Computed values

Within MS-PBEl, Pt$_5$AgSi (space group P4/mmm, tetragonal) is found to have an E$_f$ of -0.27 eV/atom.
Within LDA, Cd5S4Se (space group Imm2) (remark: doubtful: it includes the strain energy of another functional's geometry) is found to have an E$_f$ of -0.64 eV/atom.
Within BLYP, P$_2$Te$_5$ (space group Fdd2, orthorhombic) (remark: doubtful: it includes the strain energy of another functional's geometry) is found to have an E$_f$ of 0.22 eV/atom.
Within PET-OMat-S (machine-learned potential), ordered Zn$_{0.2}$Hg$_{0.8}$S$_{0.4}$Te$_{0.6}$ (space group R3m, rhombohedral) is found to have an E$_f$ of -0.20 eV/atom.
Ti$_3$Ta$_2$NbCu$_3$Ru$_3$ (space group Cmm2, orthorhombic) was studied in PET-OMat-S (machine-learned potential), where its E$_f$ equals -0.25 eV/atom.
GaB$_2$N$_2$P (space group I$\bar{4}$m2, tetragonal) was studied in GGA-PBEsol, where its E$_f$ equals -0.40 eV/atom.
Within r²SCAN, Au$_2$In$_2$B (space group Immm, orthorhombic) is found to have an E$_f$ of 0.31 eV/atom.
Within LDA, WTaAl6 (space group C2/m) (remark: doubtful: it includes the strain energy of another functional's geometry) is found to have an E$_f$ of -0.22 eV/atom.
W$_2$IrRh (space group P4/mmm, tetragonal) was studied in LDA, where its E$_f$ equals -0.25 eV/atom.
Within mBEEF, Hf2InN (space group R-3m) (remark: doubtful: it includes the strain energy of another functional's geometry) is found to have an E$_f$ of -1.06 eV/atom.
Within WC, ordered Cs$_{0.75}$Rb$_{0.25}$Br (space group Cmmm, orthorhombic) (remark: doubtful: it includes the strain energy of another functional's geometry) is found to have an E$_f$ of -1.88 eV/atom.
LaMg (space group Cmcm, orthorhombic) was studied in GGA-PBEsol, where its E$_f$ equals 0.08 eV/atom. When LaMg (β-brass type, Pm-3m) is measured, the formation enthalpy is -24.3 kJ/mol (292 K).
Within PET-MAD-S 1.6 (machine-learned potential), Ta$_5$VSn$_6$ (space group C2/m, monoclinic) is found to have an E$_f$ of -0.01 eV/atom.
Pb$_3$ZnSe$_4$ (space group Amm2, orthorhombic) was studied in GGA-PBEsol, where its E$_f$ equals -0.46 eV/atom.
MgIr$_2$In (space group P4/mmm, tetragonal) was studied in rMS-RPBEl, where its E$_f$ equals -0.17 eV/atom.
Within LDA, Ca$_2$PdSe (space group R$\bar{3}$m, rhombohedral) (remark: doubtful: it includes the strain energy of another functional's geometry) is found to have an E$_f$ of -1.17 eV/atom.
Within GGA-PBEsol, ReNi$_5$ (space group P$\bar{6}$2m, hexagonal) is found to have an E$_f$ of -0.02 eV/atom.
Within GGA-PBEsol, Y2Pd2CdHgGe4 (space group C222) is found to have an E$_f$ of -0.56 eV/atom.
SnHfNb$_2$S$_8$ (space group P2/m, monoclinic) was studied in rVV10, where its E$_f$ equals -1.07 eV/atom.
LuScTiCo$_3$ (space group C2/m, monoclinic) was studied in MACE-MPA-0 (machine-learned potential), where its E$_f$ equals -0.31 eV/atom.
Within HSE, AgZn$_2$InSe$_4$ (space group I$\bar{4}$2m, tetragonal) is found to have an E$_f$ of -0.70 eV/atom.
Ga4As3Bi (space group Amm2) was studied in r²SCAN, where its E$_f$ equals -0.29 eV/atom.
Within BEEF-vdW, RuPdZnGa (space group Pmmm, orthorhombic) is found to have an E$_f$ of -0.40 eV/atom.
Zr$_3$C (space group Immm, orthorhombic) was studied in GGA-PBEsol, where its E$_f$ equals -0.44 eV/atom.